Computed values

r2SCAN run on amorphous As18Se43S39 (remark: a learned potential made the glass) finished: static dielectric constant ε0 = 9.723
r2SCAN run on a-In2O3-ZnO (molar ratio 90.5:9.5) (remark: a learned potential made the glass) finished: static dielectric constant ε0 = 15.827
r2SCAN run on a-Te60Ge20Si20 (remark: a learned potential made the glass) finished: static dielectric constant ε0 = 15.701
r2SCAN run on a-Se50As30Ge20 (remark: a learned potential made the glass) finished: static relative permittivity = 9.79, optical dielectric constant = 7.62
r2SCAN run on a-HfO2–La2O3 (73.4 mol% HfO2, 26.6 mol% La2O3) (remark: a learned potential made the glass) finished: static dielectric constant ε0 = 22.718
r2SCAN run on a-In2O3–ZnO–SnO2–HfO2 (23.5 mol% In2O3, 37 mol% ZnO, 28.4 mol% SnO2, 11.1 mol% HfO2) (remark: a learned potential made the glass) finished: static dielectric constant ε0 = 16.496
r2SCAN run on a-SiO2–B2O3–ZnO (65.4 mol% SiO2, 23.5 mol% B2O3, 11.1 mol% ZnO) (remark: a learned potential made the glass) finished: static dielectric constant ε0 = 4.460
r2SCAN run on amorphous Si82Al9Sr9 oxide (remark: a learned potential made the glass) finished: static dielectric constant ε0 = 5.057
r2SCAN run on a-HfO2–SiO2 (58 mol% HfO2, 42 mol% SiO2) (remark: a learned potential made the glass) finished: static dielectric constant ε0 = 10.871
r²SCAN+rVV10 run on amorphous Sb38S24Te24Se14 (remark: a learned potential made the glass) finished: static dielectric constant ε0 = 35.9
r2SCAN run on a-SiO2–Y2O3–Al2O3 (58.2 mol% SiO2, 23.4 mol% Y2O3, 18.4 mol% Al2O3) (remark: a learned potential made the glass) finished: static dielectric constant ε0 = 9.749
r2SCAN run on a-Al2O3–Li2O–SiO2 (55.1 mol% Al2O3, 31.8 mol% Li2O, 13.1 mol% SiO2) (remark: a learned potential made the glass) finished: static dielectric constant ε0 = 7.587
r2SCAN run on a-Ta2O5–SiO2–TeO2 (43.9 mol% Ta2O5, 11.5 mol% SiO2, 44.6 mol% TeO2) (remark: a learned potential made the glass) finished: static dielectric constant ε0 = 16.898
r2SCAN run on a-B51H17N32 (density 2.584 g/cm³) (remark: a learned potential made the glass) finished: static dielectric constant ε0 = 8.553
r2SCAN run on a-HfO2–Sc2O3–La2O3 (77.3 mol% HfO2, 19.6 mol% Sc2O3, 3.1 mol% La2O3) (remark: a learned potential made the glass) finished: static dielectric constant ε0 = 20.102
r2SCAN run on a-Nb2O5–HfO2–Ta2O5–TiO2 (34.8 mol% Nb2O5, 43.5 mol% HfO2, 10.1 mol% Ta2O5, 11.6 mol% TiO2) (remark: a learned potential made the glass) finished: static dielectric constant ε0 = 18.551
r2SCAN run on a-ZnO–In2O3–WO3 (73.1 mol% ZnO, 19.8 mol% In2O3, 7.2 mol% WO3) (remark: a learned potential made the glass) finished: static dielectric constant ε0 = 13.638
r2SCAN run on amorphous Al64Ge36 oxide (remark: a learned potential made the glass) finished: static dielectric constant ε0 = 8.849
r2SCAN run on amorphous Ge40Ga25Se35 (remark: a learned potential made the glass) finished: static dielectric constant ε0 = 16.696
r2SCAN run on a-Hf0.49La0.21Zr0.17Al0.13O1.67N0.11 (remark: a learned potential made the glass) finished: static dielectric constant ε0 = 19.199
r2SCAN run on amorphous Ti74Al26 oxide (remark: a learned potential made the glass) finished: static dielectric constant ε0 = 25.114
r2SCAN run on amorphous In82Zn12Si6 oxide (remark: a learned potential made the glass) finished: static dielectric constant ε0 = 14.808
r2SCAN run on a-Y2O3–ZrO2 (47.1 mol% Y2O3, 52.9 mol% ZrO2) (remark: a learned potential made the glass) finished: static dielectric constant ε0 = 21.698
r2SCAN run on amorphous Nb63La37 oxide (remark: a learned potential made the glass) finished: static dielectric constant ε0 = 23.395